DFT results

formula & symmetry & theory & total magnetic moment per atom [μB/atom] \\
\hline
Eu3VO5(OH)3 & P2_1/m & r²SCAN & 1.27 \\
Cu2Te2O5Cl2 & P-4 & r²SCAN & 0.00 \\